Task: estimate the r2SCAN result for a Zn atom (bonded to 4 O; 3.43 Å from the defect) at interstitial H (charge -1; as a hydroxyl; nearest metals Zn at 2.4 Å, Ga at 2.5 Å, In at 2.5 Å, In at 2.8 Å and Ga at 3.2 Å) in low-density a-InGaZnO4 (ρ = 5.53 g/cm³) (remark: such values missed their lab check; a learned potential made the glass; metals trap two of the electrons, and in HSE06 such forms are almost never as stable as charge +1; includes a lasting rearrangement of the glass).
Answer: quadrupole coupling C_Q of ⁶⁷Zn -20.2 MHz and field-gradient asymmetry η 0.21